Calculated properties

Within RPBE//rev-vdW-DF2, the reaction Al(CH3)* → Al* + CH3* on Mo(111) (remark: this method puts whole depositions too far uphill) is found to have an energy of reaction with all species adsorbed separately of -0.09 eV.
the dissociation of adsorbed NH2N into adsorbed NHN and H on Ru(10-15) was studied in rev-vdW-DF2 (remark: not checked against measurements), where its energy of reaction with all species adsorbed separately equals -0.84 eV.